Computed values

gas-phase ion-pair formation e⁻ + HfF(NMe2)2 → Hf(NMe2)2⁺ + F⁻ + e⁻ by B2GP-PLYP-D3(BJ)//ωB97X-D3(BJ) (remark: not checked against measurements) => thermodynamic threshold (T = 0 K) 9.08 eV
the gas-phase dissociative electron attachment e⁻ + HNO3 → NO3 + H⁻, parent molecule: nitric acid by CCSD(T)//ωB97X-D3(BJ) (remark: not checked against measurements) => thermodynamic threshold (T = 0 K) 3.68 eV